Calculated properties

[LAK on r2SCAN geometries] amorphous indium gallium oxide with an atomic In:Ga ratio of 1:5, Ga atom (bonded to 4 O; 3.40 Å from the defect) at interstitial H (charge +1; as a hydroxyl; nearest metals Ga at 2.4 Å, Ga at 2.5 Å, In at 2.5 Å, Ga at 2.8 Å and Ga at 2.9 Å) (remark: such values missed their lab check; a learned potential made the glass): ⁷¹Ga quadrupolar coupling constant C_Q = 21.7 MHz
[transition-state theory on r2SCAN+rVV10] W (110), bare, (cyclopentadienyl)trimethoxohafnium adsorbed on a full inhibitor layer of aniline (bound by aniline → C6H6N* + ½ H2; 2.0 per nm²), less one molecule per cell,, surface cell area 1.48 nm², p = 10 Pa (remark: not checked against measurements; with estimated vibrations): base-10 logarithm of the equilibrium fractional coverage of the intact adsorbate at 250 °C, without reactions = 0.0
[transition-state theory on rev-vdW-DF2//r2SCAN+rVV10] bare Ru(0001), reaction [C6H15O3Si]* + Ru(dmbd)(CO)3 → [C6H15O3Si]Ru(dmbd)(CO)2* + CO (Ru(dmbd)(CO)3 = tricarbonyl(2,3-dimethylbutadiene)ruthenium) at a full inhibitor layer of trimethoxy(propyl)silane (bound by Si(nPr)(OMe)3 → SiC6H15O3* + ½ H2; 1.9 per nm²), 1.57 nm² cell, gas at 10 Pa (remark: not checked against measurements; with estimated vibrations): log10 of the net rate per site in s⁻¹ at 150 °C, for this reaction in the absence of competing ones = -18.8, log10 of the net rate per site in s⁻¹ at 250 °C, for this reaction in the absence of competing ones = -15.8, log10 of the net rate per site in s⁻¹ at 350 °C, for this reaction in the absence of competing ones = -13.7
[RPA on r2SCAN's orbitals] single interstitial Na atom in a-TeO2, +1 charge state, average over supercells (remark: not checked against measurements; a learned potential made the glass; from 1 of 2 cells): change in the 10 Å migration barrier from the lowest site, relative to r2SCAN = 0.05 eV